When CuCaTeF [P4/nmm] is calculated with HSE06 hybrid DFT, the ΔHf is -2.04 eV per atom.

When AlRuBa2O6 [Fm-3m] is calculated with DFT-LDA (remark: not the ground state; doubtful: it includes the strain energy of another functional's geometry), the ΔHf is -2.62 eV per atom.

We ran r2SCAN meta-GGA on SnAg5 [R32] and found that its ΔHf is 0.01 eV per atom.

When ScHfV2P2 [I4mm] is calculated with AM05 (remark: doubtful: it includes the strain energy of another functional's geometry), the ΔHf is -1.15 eV per atom.

We ran SevenNet-l3i5 (machine-learned potential) on Zn3Be3S2Se4 [Cm] and found that its ΔHf is -0.78 eV per atom.

We ran MS2 on Ca3AsFBr2 [P4/mmm] and found that its ΔHf is -2.10 eV per atom.

We ran r2SCAN meta-GGA on CaSc2TiO6 [R3] and found that its ΔHf is -3.59 eV per atom.

When GaCu3 [Fm-3m] is calculated with PET-OMat-S (machine-learned potential), the ΔHf is -0.08 eV per atom.

We ran HSE06 hybrid DFT on Mo6As5P [P-62m] and found that its ΔHf is -0.38 eV per atom.

When Sc3TiRh2 [P4mm] is calculated with MS-B86bl, the ΔHf is -0.56 eV per atom.

We ran r2SCAN meta-GGA on MgLiCsS2 [C2/m] and found that its ΔHf is -1.60 eV per atom.

We ran r2SCAN meta-GGA on CoNbSi2 [P4/nmm] and found that its ΔHf is -0.50 eV per atom.

When ScNi4Al [Cmmm] is calculated with MACE-MPA-0 (machine-learned potential), the ΔHf is -0.49 eV per atom.

When AlHgSBr [Cm] is calculated with MACE-MPA-0 (machine-learned potential) (remark: doubtful: it relaxed to a cell whose proportions differ from the given one's by over 8%), the ΔHf is -0.85 eV per atom.

When Ag2Cs3Cl [P4/mmm] is calculated with rev-vdW-DF2, the ΔHf is -0.68 eV per atom.

We ran GGA-PBEsol on Mo3V3Ge2 [R32] and found that its ΔHf is -0.38 eV per atom.

When Mn3Pt2 [P4/mmm] is calculated with OFR2 (remark: not the ground state; doubtful: it includes the strain energy of another functional's geometry), the ΔHf is -0.28 eV per atom.

We ran GGA-PBEsol on ordered BaSb0.5As1.5Bi [P1] and found that its ΔHf is -0.50 eV per atom.

We ran r2SCAN meta-GGA on ZnRbP [P6_3/mmc] and found that its ΔHf is -0.55 eV per atom.

When Bi3Sn [Pmm2] is calculated with HSE06 hybrid DFT, the ΔHf is 0.08 eV per atom.

We ran HSE06 hybrid DFT on Al3Ni4Hf [P4/mmm] (remark: doubtful: it includes the strain energy of another functional's geometry) and found that its ΔHf is -0.62 eV per atom.

We ran r2SCAN meta-GGA on ordered Ga0.5Al2.5N2P [P3m1] and found that its ΔHf is -0.98 eV per atom.

We ran optB88-vdW on Y6Si3Te2S [C2/m] (remark: doubtful: it includes the strain energy of another functional's geometry) and found that its ΔHf is -1.25 eV per atom.

When SrPtSb-type PtBaAs is calculated with rSCAN, the ΔHf is -1.09 eV per atom.

When CaYZn4 [F-43m] is calculated with TPSS (remark: doubtful: it includes the strain energy of another functional's geometry), the ΔHf is -0.28 eV per atom.

We ran optB88-vdW on ordered BaMg0.5Cd0.5Zn2Au2 [C2/m] (remark: doubtful: it includes the strain energy of another functional's geometry) and found that its ΔHf is -0.52 eV per atom.

We ran rVV10 on Sn2TiS6 [P-31m] and found that its ΔHf is -0.74 eV per atom.

We ran r2SCAN+D3(BJ) on ReTiSSe3 [P3m1] and found that its ΔHf is -0.76 eV per atom.

When W3Ta2N5 [P-6m2] is calculated with PET-OMat-S (machine-learned potential), the ΔHf is -0.59 eV per atom.

When PbCaTe2 [R-3m] is calculated with RPA@r2SCAN, the ΔHf is -1.14 eV per atom.

We ran OFR2 on Zr3Pt2RuZn3 [P-62m] (remark: doubtful: it includes the strain energy of another functional's geometry) and found that its ΔHf is -0.69 eV per atom.

We ran GGA-PBEsol on BiGaMg2O6 [R3] and found that its ΔHf is -1.90 eV per atom.